Q: What does optB86b-vdW give for Ti6Ge2Pt [P-62m]?
A: The D(E) averaged from about 0.4 eV below to about 0.4 eV above EF is 1.057 states/eV per atom.

Q: What does HSE06 give for the Hf-Ta-Nb compound HfTaNb6 [No. 38]?
A: The D(E) averaged from about 0.4 eV below to about 0.4 eV above EF is 1.038 states/eV per atom, the GH is 38.74 GPa, the Young's modulus (Voigt–Reuss–Hill average) is 107.9 GPa and the Hill-averaged Poisson ratio is 0.393.